Calculated properties

With rev-vdW-DF2, we obtain for the (11-20) facet of InGa₃BP₅ (space group R3m, #160) (3.8 Å thick film) an electron affinity of 3.9 eV.

With optB86b-vdW, we obtain for the (110) facet of zincblende ZnTe (4.3 Å thick film) an electron affinity of 3.2 eV. In the lab, ZnTe (cubic, F-43m) shows an electron affinity of 3.5 eV.

Calculations on the (110) facet of cesium lithium iron chloride Cs₂LiFeCl₆ (space group Fm-3m, #225) (14.1 Å thick film) with HSE12s (remark: not the ground state) yield an electron affinity of 4.6 eV.

Calculations on the (11-20) surface of Y2CS (space group P63/mmc) (3.7 Å film) with DFT (PBEsol) yield an electron affinity of 2.1 eV.

Calculations on a sheet of NaH2I (space group P21/m) (3 layers) with N12 yield an electron affinity of 1.3 eV.

With DFT-LDA, we obtain for a sheet of CoTeI (space group C2/m, #12) (number of layers: 3) an electron affinity of 4.6 eV.

Calculations on a sheet of Sc₂BiSbTe₆ with r2SCAN meta-GGA (remark: doubtful) yield an electron affinity of 4.8 eV.

Calculations on the (010) facet of mercury gallium selenide HgGa₂Se₂ (space group C2/m, #12) (3.7 Å thick film) with DFT-LDA yield an electron affinity of 3.9 eV.